Co5AlSi2 in Immm, (114) surface by DFT-r2SCAN → surface energy γ 2.0 J m⁻²
Rh3La5Se2 in P-3m1 by DFT-r2SCAN → theoretical E_gap 0.0 eV
LaLu2N3 in P-3m1 by DFT-r2SCAN → mass per unit volume 9.85 g/cc, E_coh 6.30 eV atom⁻¹
hematite (ferric oxide) by DFT-r2SCAN → mass per unit volume 5.32 g/cc, energy relative to competing phases -80 meV/atom, E_coh 5.26 eV atom⁻¹; vs experiment: density = 5.3 g/cm³ (haematite (α)), cohesive energy = 2403.8 kJ/mol, or 4.9827 eV per atom (atomization enthalpy from thermochemical formation enthalpies)
Fe3Bi4O12 in I-43d by r²SCAN+U → total magnetic moment per atom 0.0 μB/atom
WAg4Te4 in P-1 by r²SCAN+rVV10 → mass per unit volume 8.37 g/cc, energy relative to competing phases 41 meV/atom, E_coh 3.51 eV atom⁻¹, electronic density of states at the Fermi level N(EF) 0.10 per eV per atom
Ag3Ge2 in P-6m2 by DFT-r2SCAN → mass per unit volume 8.70 g/cc, energy relative to competing phases 212 meV/atom, E_coh 3.06 eV atom⁻¹, electronic density of states at the Fermi level N(EF) 0.34 per eV per atom
(100)-oriented TcCaSiO5 surface in C2/c by DFT-r2SCAN → surface energy γ 1.1 J m⁻²
NbAgN2 in R-3m by DFT-HSE06 → theoretical minimum direct energy gap 1.80 eV, theoretical band gap with SOC 1.58 eV
Cu4(SO4)Te in P21/c by r²SCAN+rVV10 → formation enthalpy -0.8 eV atom⁻¹
AlGaTe2 in P21 by r²SCANh → theoretical minimum direct energy gap 2.42 eV, theoretical band gap with SOC 2.35 eV, mass per unit volume 4.47 g/cc, energy relative to competing phases -5 meV/atom
HfCrO5 in P21212 by r²SCAN+rVV10 → theoretical minimum direct energy gap 1.95 eV
Au5MoP4 in P4/mmm by r²SCAN+rVV10 → mass per unit volume 11.55 g/cc, energy relative to competing phases 209 meV/atom, E_coh 3.94 eV atom⁻¹, electronic density of states at the Fermi level N(EF) 0.32 per eV per atom
Al2Fe2YC in P4/mmm by DFT-PBEsol → formation enthalpy -0.4 eV atom⁻¹
Fe5Y2Li3Te10 in C2/m by DFT-r2SCAN → mass per unit volume 5.81 g/cc, energy relative to competing phases 141 meV/atom, E_coh 3.58 eV atom⁻¹, electronic density of states at the Fermi level N(EF) 0.47 per eV per atom
SnHfSrS5 in P21/m by DFT-r2SCAN → formation enthalpy -1.5 eV atom⁻¹
MoTa2S8 in Pban by rev-vdW-DF2 → volume 24 Å3/atom
Al2Fe2Si3 in I4/mmm by DFT-r2SCAN → volume 13 Å3/atom
NbNiYO5 in P-1 by r²SCAN+U → mass per unit volume 5.59 g/cc, energy relative to competing phases 72 meV/atom
YPO4 in Cmcm by DFT-r2SCAN → total magnetic moment per atom 0.0 μB/atom
CoNi5LiO8 in Immm by r²SCAN+U → max. atomic moment 1.65 μB, volume magnetization μ0M 0.00 T, energy of the lowest non-ferromagnetic order relative to the ferromagnetic state -115 meV per magnetic atom
CaZrP2 in R-3m by DFT-r2SCAN → mass per unit volume 3.77 g/cc, energy relative to competing phases -62 meV/atom, E_coh 5.12 eV atom⁻¹, electronic density of states at the Fermi level N(EF) 0.11 per eV per atom
Sn2Zn2O5 in P-1, spin-paired calculation by r²SCAN+U+rVV10 → formation enthalpy -1.7 eV atom⁻¹
CaB2SeO6 in P21/c, spin-paired calculation by DFT-r2SCAN → volume 12 Å3/atom
Pd9Co3Te8 in C2 by DFT-r2SCAN → max. atomic moment 1.79 μB, volume magnetization μ0M 0.00 T, magnitude of the spin polarisation P at the Fermi energy 0.00 %, energy of the lowest non-ferromagnetic order relative to the ferromagnetic state -43 meV per magnetic atom
In2MnZnCu2O6 in Pm by r²SCAN+U → theoretical minimum direct energy gap 0.64 eV
syngenite K2Ca(SO4)2·H2O by r²SCAN+rVV10 → total magnetic moment per atom 0.0 μB/atom
LaYC2 in Pmn21 by DFT-r2SCAN → volume 21 Å3/atom
MgGeBi2 in I-42d by r²SCAN+rVV10 → rigidity modulus 15 GPa, elastic modulus 39 GPa
(102)-oriented Be4P2S surface in I-4m2 by r²SCAN+rVV10 (remark: may be polar) → surface energy γ 1.0 J m⁻²
BiCu in R-3m by optB86b-vdW → mass per unit volume 9.99 g/cc, electronic density of states at the Fermi level N(EF) 0.32 per eV per atom
NiSiO4 in Cmcm by r²SCAN+U → formation enthalpy -1.6 eV atom⁻¹